| Formula | Space group | Case | Method | Result | measured |
|---|---|---|---|---|---|
| Mo3Ga | Pm-3n | on the lattice of V3Ga | GGA-PBE | nearest-neighbor distance averaged over all atoms 2.464 Å; average distance from the Mo site to its 14 nearest neighbors 2.782 Å | - |
| 2H-AlN | - | - | DFT-LDA | modulus of rigidity (Hill average) 123.7 GPa; modulus of elasticity (Hill average) 309.1 GPa; C11 387.0 GPa; C12 138.9 GPa; C13 106.7 GPa | shear modulus 131 GPa (ceramic, average over several tests, plate impact tests), Young's modulus 308 GPa (ceramic, 298 K, dense), C11 410 GPa (wurtzite, 300 K), C12 140 GPa, C13 100 GPa (wurtzite, 300 K) |
| Ag | Fm-3m | - | revPBE | Fermi velocity averaged over the Fermi surface 14.22 10⁵ m/s | - |
| GeSiO4 | C2 | -3% biaxial strain in the (001) plane | PET-MAD-S 1.6 (machine-learned potential) | strain energy per atom 6.399 meV atom⁻¹; average of the two in-plane principal stresses (tension taken as positive) -2.306 GPa | - |
| MgO2Zn | No. 160 | - | GGA-PBE | lattice constant a 3.268 Å; lattice constant c 31.91 Å; density 4.108 g/cm³; nearest-neighbor distance averaged over all atoms 1.995 Å | - |
| Ag2O6SiTe | No. 146 | +2.4% biaxial strain in the (0001) plane | DFT-LDA | out-of-plane strain normal to (0001) -2.558 % | - |
| MnP-type PW | No. 62 | at 3 GPa | GGA-PBE | first-shell W bond distance (max.) 2.545 Å; ΔV/V -1.349 % | - |
| alpha-Br3CsSn | - | - | GW (G0W0 from PBE) | calculated band-gap energy 0.83 eV | - |